DFT results

| formula | symmetry | case | theory | remark | result |
|---|---|---|---|---|---|
| MgZnS2 | I-42d | - | BLYP | - | calculated bandgap 2.55 eV |
| ZnIn2Se4 | P-42m | - | LDA | without LO-TO splitting | highest-frequency Γ mode without LO–TO splitting 229 cm-1 |
| tetragonal CdCa₄As | P4/mmm, #123 | - | PET-OMat-S (machine-learned potential) | - | B0 28 GPa |
| hexagonal PdPtMg₄Ge₂ | P6̄m2, #187 | - | PBEsol | - | DOS within ~0.2 eV of EF 0.236 states/eV per atom; GH 47.30 GPa; Young's modulus (Voigt–Reuss–Hill average) 120.8 GPa; elastic stiffness c11 180.4 GPa; elastic stiffness c12 94.62 GPa; elastic stiffness c13 33.72 GPa |
| trigonal Al₂Cr₇ | P3̄m1, #164 | - | r²SCAN | without LO-TO splitting | highest-frequency Γ mode without LO–TO splitting 409 cm-1 |
| Mg4Mn4Si3Ge | I4mm | - | PBEsol+SOC | not the ground state | DOS within ~0.4 eV of EF 0.567 states/eV per atom; maximum spin magnetic moment on a single atom 2.047 μB; largest magnitude of the atomic orbital moment μL 0.023 μB |
| KNaTiF6 | P312 | - | HSE06 | - | calculated bandgap 7.30 eV |
| monoclinic ThRb₂Cl₄IBr | Cm, #8 | - | PET-OMat-S (machine-learned potential) | without LO-TO splitting | highest-frequency Γ mode without LO–TO splitting 280 cm-1 |
| tetragonal YCaSe₂ | P4/mmm, #123 | - | r²SCAN | - | intrinsic resistivity at 300 K 23.9 μΩ·cm |
| monoclinic Ga₂PN | Cm, #8 | - | PBEsol | - | GH 63.49 GPa; Young's modulus (Voigt–Reuss–Hill average) 160.8 GPa; maximum zone-centre vibrational frequency of the computational cell 560.8 cm-1; enthalpy of mixing ΔH_mix from the P63mc end members GaN and GaP 235.2 meV/atom; Poisson's ratio (Voigt–Reuss–Hill average) 0.267; empirical-model Hv 9.586 GPa |
| monoclinic ZnCa₂O₂I₂ | C2/m, #12 | - | HSE06 | - | calculated minimum vertical band gap 4.314 eV |
| TlRhF6 | R-3 | - | N12 | doubtful | relative permittivity εr (electronic contribution, averaged over directions) 4.920; directionally averaged long-wavelength refractive index 2.218 |
| monoclinic ZnSr₂N₂ | C2/m, #12 | - | PBEsol | - | enthalpy of formation -0.55 eV per atom |
| alpha-VIr | Cmmm | - | r²SCAN | - | lowest zone-centre optic mode frequency (negative when imaginary) 121.8 cm-1 |
| trigonal TiCrSi₃C₅ | P3m1, #156 | +1% biaxial strain in (0001), no Poisson relaxation | HSE06 | - | calculated bandgap 0.87 eV |
| trigonal Hf₂N₂S | P3̄m1, #164 | +1.5% uniaxial deformation along [0001] | HSE06 | - | calculated minimum vertical band gap 2.856 eV |
| FePtF6 | R-3 | - | vdW-DF-cx | - | DOS within ~0.2 eV of EF 0.300 states/eV per atom; near-EF spin polarization -99.98 %; maximum spin magnetic moment on a single atom 3.775 μB |
| orthorhombic NiIrW₂ | Pmm2, #25 | - | PBEsol | without LO-TO splitting | highest-frequency Γ mode without LO–TO splitting 230 cm-1 |
| tetragonal ZnCd₂Mg₂Te₅ | I4̄m2, #119 | - | TPSSh | - | calculated minimum vertical band gap 2.089 eV |
| SrMg3SnN4 | Cm | - | r²SCAN | without LO-TO splitting | highest-frequency Γ mode without LO–TO splitting 714 cm-1 |
| hexagonal Ni₄PdSr | P6̄m2, #187 | - | r²SCAN | - | calculated density 7.814 g/cm^3; mean nearest-neighbour (NN) spacing 2.541 Å; unit-cell parameter a 5.122 Å; c 4.010 Å; average first-shell bond length around the Ni site 2.511 Å |
| orthorhombic AlRuNb | Cmcm, #63 | fixed ZrRuAl cell | r²SCAN+SOC | - | DOS within ~0.2 eV of EF 0.525 states/eV per atom |
| rhombohedral Sn₃SeS₅ | R3, #146 | -1.5% uniaxial deformation along [112̄0] | r²SCAN+D3(BJ) | - | cell volume per atom 23.4 A^3/atom |
| tetragonal Ag₂KPS₄ | I4̄2m, #121 | - | PBEsol on HSE06 bands with spin–orbit coupling | - | one-third of the trace of the electron mobility tensor at 300 K 141.2 cm2/V·s; 300 K electron mobility parallel to the basal plane 156.1 cm2/V·s; c-axis electron mobility at 300 K 111.5 cm2/V·s; Tr(μh)/3 at T = 300 K 44.56 cm2/V·s; μh in the basal plane at 300 K 47.73 cm2/V·s; hole mobility along the c axis at 300 K 38.20 cm2/V·s |